Calculated properties

cesium magnesium tin telluride (Cs2MgSnTe4) [I-42m, no. 121] | PET-MAD-S 1.6+D3(BJ) (machine-learned potential) | lowest optical phonon at the zone centre (negative if imaginary) 43.35 cm⁻¹
intermetallic AuCu4In [F-43m, no. 216], neutral Cu monovacancy, 24-site supercell, all Δμ = 0 relative to the elemental phases | WC (remark: doubtful: it includes the strain energy of another functional's geometry) | formation energy 1.01 eV